Calculated properties

We ran RPBE ΔSCF on r²SCAN+rVV10 geometries on a C atom (bonded to 2 C, and to 2 Ru of the surface) of intact adsorbed 3-hexyne on Ru(0001), with a full layer of H in fcc hollows (coverage 0.99 per nm²) (remark: not checked against measurements; at best metastable, as a reacted form is lower; a bond of the surface opens) and found that its core-level C 1s binding-energy shift (relative to C bonded to 2 C in gaseous hexyne, after adding the adsorbate-free surface's work function) is -1.08 eV.

We ran ωB97M-V//ωB97X-D3(BJ) on gaseous Ge(NHMe)(NEtMe) (name: (ethylmethylamido)(methylamido)germanium) and found that its change in the cation's energy on relaxing from the neutral's geometry is -0.43 eV.

When Al(Si) in 4H-silicon carbide (4H polytype, charge 0, spin 1/2, on the hexagonal site of Si, about C1 symmetry, nucleus: C with 4 Si at 1.88 to 1.90 Å, 3.01 Å from the atom with the most spin) is calculated with DD-PBE0 on HSE06 geometries (remark: the cell is far too small for this state; sensitive to the k-mesh; rough, as it's sensitive to the k-mesh), the isotropic ¹³C hyperfine coupling a is 3.37 MHz and the axial ¹³C hyperfine coupling b (A∥ = a + 2b) is 5.55 MHz.

When Nb(i) in hexagonal NbSi2 (niobium disilicide) (space group P6_222) is calculated with r²SCAN + transition-state theory with r²SCAN vibrations (remark: this method missed its lab check on diffusion in compounds), the log10 of the defect's own diffusion coefficient in cm²/s at 300 °C (along c) is -10.4.

We ran DFT-PBEsol on wurtzite AlN in which Be replaces 8.33% of the cations and O replaces 8.33% of the anions (fully relaxed, single Al44Be4N44O4 SQS) (remark: the same calculation in r2SCAN+rVV10 missed its lab check) and found that its electromechanical coupling kt² is 8.9 %.

We ran B2GP-PLYP-D3(BJ)//ωB97X-D3(BJ) on the gas-phase ion-pair formation e⁻ + Ge(OH)(OtBu) → Ge(OH)⁺ + OtBu⁻ + e⁻ (remark: not checked against measurements) and found that its thermochemical threshold energy at 0 K is 9.12 eV.

When substitutional Cl on the Ni site at the NiAl(110)/Ru(0001) coincidence interface (area per solute 0.93 nm², surface cell ratio 8:15, relative rotation 30°, residual Ru strain -0.2% / -2.2%) is calculated with DFT-r2SCAN (remark: this method missed its lab check; an idealized interface, with no sites tried inside the Ru; the conductor would break within itself first), the Rice-Wang change in the work of separation per solute atom (negative if embrittling) (solute on the Ru fracture surface) is -3.17 eV and the change in the work of separation per area (solute on the Ru fracture surface) is -0.55 J/m².

When the gas-phase ligand exchange TiCl4 + Al(C2H5)3 → Ti(C2H5)Cl3 + Al(C2H5)2Cl is calculated with transition-state theory with Eckart tunneling on PBE0-D3(BJ)//ωB97X-D3(BJ) (remark: not checked against measurements; overstated, as the saddle lies below the reactants), the log10 of the rate constant in cm³ molecule⁻¹ s⁻¹ (100 °C, high-pressure limit) is -12.8, the log10 of the rate constant in cm³ molecule⁻¹ s⁻¹ (200 °C, high-pressure limit) is -13.4, the log10 of the rate constant in cm³ molecule⁻¹ s⁻¹ (300 °C, high-pressure limit) is -13.7 and the log10 of the rate constant in cm³ molecule⁻¹ s⁻¹ (400 °C, high-pressure limit) is -13.9.

We ran DFT-r2SCAN on the H interstitial at the coincidence interface between tetragonal MoSi2(110) and N-terminated TaN(0001) (WC structure) (lowest-energy site, one solute atom per 0.71 nm², 4:9 surface unit cell match, twist angle 0.1°, TaN strain 2.8% and 2.5%) (remark: an idealized interface, with no sites tried inside the TaN) and found that its shortest H-N distance from the solute is 1.02 Å, its Bader charge of the H solute is 0.37 e and its Voronoi volume of the H solute is 14.0 Å³.

We ran ωB97M-V//r²SCAN+rVV10 on the reaction As4(g) → As4* (adsorption of a growth species) on clean Si(001)-2×1, with its top layer of As (2.36 nm² cell) (remark: not checked against measurements) and found that its adsorption energy (negative if bound) is -0.64 eV.

We ran rev-vdW-DF2 on the reaction Rh(MeCp)* → Rh* + (MeCp)* on Rh(211) and found that its Rh-C distance in the transition state (breaking bond) is 2.87 Å, its magnitude of the transition state's imaginary frequency (rigid slab) is 27 cm-1, its net Bader charge on the adsorbate in the transition state is -0.16 e and its zero-point correction to the forward barrier is -0.02 eV.

When an O atom (bonded to 4 Zn; 3.19 Å from the defect) at interstitial H (charge -1; as H on metal; nearest metals Zn at 1.7 Å, Zn at 1.7 Å, Zn at 2.6 Å, Zn at 2.6 Å and Zn at 2.7 Å) in amorphous indium zinc oxide with an atomic In:Zn ratio of 1:3 is calculated with LAK on r²SCAN geometries (remark: such values missed their lab check; a learned potential made the glass; usually not the lowest form at this charge), the quadrupole coupling C_Q of ¹⁷O is 1.67 MHz.